DFT results

formula, symmetry, system, functional, result
aluminum gallium telluride (AlGaTe3), Cc, -, r2SCAN, lowest optical phonon at the zone centre (negative if imaginary) 37.31 cm⁻¹
Au2CrO2, P-3m1, -, CHGNet 0.3.0 (machine-learned potential), lowest optical phonon at the zone centre (negative if imaginary) -25.99 cm⁻¹
Li2SnMg2Te4, C2/m, -, r2SCAN, lowest optical phonon at the zone centre (negative if imaginary) 22.13 cm⁻¹
CuGa3P2Te2, P-4m2, on the lattice of CuIn3P2Te2, PBEsol, lowest optical phonon at the zone centre (negative if imaginary) 54.61 cm⁻¹
SSe5Zr3, P3m1, "biaxially strained by +2% in the (0001) plane, cell otherwise fixed", HSE06+D3(BJ), lowest optical phonon at the zone centre (negative if imaginary) 25.80 cm⁻¹
Ag2MgGeSe2Te2, C2, -, SevenNet-0 (machine-learned potential), lowest optical phonon at the zone centre (negative if imaginary) 25.78 cm⁻¹
Ta3AsP2, P-6m2, -, PET-OMat-S (machine-learned potential), lowest optical phonon at the zone centre (negative if imaginary) 120.2 cm⁻¹
AsBePSn, I212121, -, PBEsol, lowest optical phonon at the zone centre (negative if imaginary) 85.19 cm⁻¹; mean lattice thermal conductivity at 300 K 22.43 W/(m K); mean lattice thermal conductivity at 300 K with a single isotope of each element 24.00 W/(m K)
palladium zirconium fluoride (PdZrF6), R-3, -, PBEsol, lowest optical phonon at the zone centre (negative if imaginary) 16.63 cm⁻¹
HgSTeZn, I212121, -, r2SCAN, lowest optical phonon at the zone centre (negative if imaginary) 31.48 cm⁻¹; mean lattice thermal conductivity at 300 K 1.359 W/(m K); mean lattice thermal conductivity at 300 K with a single isotope of each element 1.370 W/(m K)
rubidium beryllium phosphide (RbBeP), P63/mmc, -, r2SCAN, lowest optical phonon at the zone centre (negative if imaginary) 59.18 cm⁻¹; mean lattice thermal conductivity at 300 K 12.81 W/(m K); lattice thermal conductivity across the c axis at 300 K 16.89 W/(m K); lattice thermal conductivity along the c axis at 300 K 4.653 W/(m K); mean lattice thermal conductivity at 300 K with a single isotope of each element 12.86 W/(m K)
CrB-type BNb, -, -, PET-OMAD-S (machine-learned potential), lowest optical phonon at the zone centre (negative if imaginary) 198.7 cm⁻¹
alpha-V2O5, Pmmn, -, PBEsol, lowest optical phonon at the zone centre (negative if imaginary) 63.07 cm⁻¹
PtS7SeSn3, R3m, -, PET-OMat-S (machine-learned potential), lowest optical phonon at the zone centre (negative if imaginary) 62.38 cm⁻¹; mean lattice thermal conductivity at 300 K 6.903 W/(m K); lattice thermal conductivity across the c axis at 300 K 5.744 W/(m K); lattice thermal conductivity along the c axis at 300 K 9.223 W/(m K); mean lattice thermal conductivity at 300 K with a single isotope of each element 7.014 W/(m K)
calcium lead fluoride (CaPbF6), Fm-3m, at 4 GPa, r2SCAN, lowest optical phonon at the zone centre (negative if imaginary) -81.58 cm⁻¹; mean electronic relative permittivity 1.996; long-wavelength refractive index (mean over directions) 1.413; birefringence (extraordinary less ordinary index) 0.000
palladium germanide (PdGe), P213, at 15 GPa, HSE06, lowest optical phonon at the zone centre (negative if imaginary) 65.90 cm⁻¹
Ca2SnGeSe4, P2/m, -2.25% biaxial strain in the (001) plane, r2SCAN, lowest optical phonon at the zone centre (negative if imaginary) -28.65 cm⁻¹; mean electronic relative permittivity 9.201; long-wavelength refractive index (mean over directions) 3.033
cadmium mercury zinc telluride (Cd3HgZn2Te6), Cm, (100) in-plane biaxial strain of +1%, r2SCAN, lowest optical phonon at the zone centre (negative if imaginary) 24.76 cm⁻¹
Hf3TiRh4Bi4, P-43m, -, PBEsol, lowest optical phonon at the zone centre (negative if imaginary) 70.43 cm⁻¹; birefringence (extraordinary less ordinary index) 0.000
double perovskite AlO6Sr2Ta, -, -, HSE06, lowest optical phonon at the zone centre (negative if imaginary) 52.75 cm⁻¹
BaCaAuAg, F-43m, -, HSE06, lowest optical phonon at the zone centre (negative if imaginary) 38.89 cm⁻¹
OP2Zr2, C2/m, (100) in-plane biaxial strain of -2%, PBEsol, lowest optical phonon at the zone centre (negative if imaginary) 109.0 cm⁻¹
BrIP2Pb4, P2/m, -, PBEsol+SOC, lowest optical phonon at the zone centre (negative if imaginary) 34.77 cm⁻¹
Zn3Ga2 intermetallic, P-3m1, -, HSE06, lowest optical phonon at the zone centre (negative if imaginary) 64.77 cm⁻¹
ScZrCo4 intermetallic, F-43m, -, PET-OMat-S (machine-learned potential), lowest optical phonon at the zone centre (negative if imaginary) 139.8 cm⁻¹
tin lead germanide (SnPbGe2), Pmc21, (001) in-plane biaxial strain of +1.6%, PBEsol, lowest optical phonon at the zone centre (negative if imaginary) 25.40 cm⁻¹
Al2As5Ga4Sb, P3m1, -, HSE06, lowest optical phonon at the zone centre (negative if imaginary) 38.06 cm⁻¹
sodium lutetium telluride (NaLuTe2), P-3m1, -, PET-OMat-S (machine-learned potential), lowest optical phonon at the zone centre (negative if imaginary) 82.68 cm⁻¹; mean lattice thermal conductivity at 300 K 1.515 W/(m K); lattice thermal conductivity across the c axis at 300 K 1.893 W/(m K); lattice thermal conductivity along the c axis at 300 K 0.758 W/(m K); mean lattice thermal conductivity at 300 K with a single isotope of each element 1.522 W/(m K)
Sr2ZnAl6 intermetallic, C2/m, -, PBEsol, lowest optical phonon at the zone centre (negative if imaginary) 87.42 cm⁻¹; electron-phonon coupling constant λ 0.394; electrons' mean free path at 300 K 8.510 nm
SrCuO2, Cmcm, +3.6% shear strain between [010] and [001], r2SCAN, lowest optical phonon at the zone centre (negative if imaginary) 83.64 cm⁻¹
ScY2N3, Immm, -, PBEsol, lowest optical phonon at the zone centre (negative if imaginary) 41.57 cm⁻¹
rubidium sodium mercury fluoride (Rb2NaHgF6), Fm-3m, in the Rb2NaZnF6 lattice, HSE06, lowest optical phonon at the zone centre (negative if imaginary) -588.9 cm⁻¹